When AlBP2 (P3m1) is calculated with DFT (r2SCAN), the electronic density of states near the Fermi level (within about 0.2 eV) is 0.274 states/eV per atom.